Simulation summary

Task: estimate the DFT-r2SCAN result for a (310) slab of Al₃O₄(OH) in No. 9.
Answer: surface energy per unit area 1.66 J/m^2

Task: estimate the DFT-r2SCAN result for MgHfGe3O9 in R-3.
Answer: K0 219 GPa

Q: What does DFT-r2SCAN give for Mg₁₆Ti₁₅OsO₄₈ (magnesium titanium osmium oxide) in No. 146 (remark: the magnetic order is undecided)?
A: The site magnetic moment (max.) is 0.91 μB, the μ0M is 0.03 T and the min(E_non-FM) − EFM is 0.0 meV per magnetic atom.

Task: estimate the DFT-r2SCAN result for GaAlW₃O₁₂ (gallium aluminum tungsten oxide) in No. 198 (face: (1 1 1)) (remark: with most of the surface rearranged).
Answer: ⟨γ⟩_Wulff 0.59 J/m^2, relative area of the most exposed facet family in the Wulff construction 71 %, degree of flatness of the equilibrium particle shape 1, elongation of the equilibrium crystal habit 1, sphericity of the Wulff shape 0.94 and energy of formation of a 5 nm nanocrystal -2.313 eV per atom

Task: estimate the r²SCAN+U result for Mg₁₀Ni₅Sc₄O₂₁ (magnesium nickel scandium oxide) in No. 15.
Answer: K0 170 GPa

Task: estimate the DFT-r2SCAN result for W4BeB4 in Cmcm.
Answer: signed distance to the hull of all other phases (positive above) 52 meV atom⁻¹

Task: estimate the DFT-r2SCAN result for Ti5Mo2Zn2C6 in R-3m.
Answer: crystallographic density Dx 6.25 g/cc, cohesive energy of the solid 6.25 eV per atom and DOS at the Fermi level 0.227 per eV per atom

Task: estimate the DFT-r2SCAN result for the InAs₃O₉(100) surface in No. 2.
Answer: surface energy per unit area 0.72 J/m^2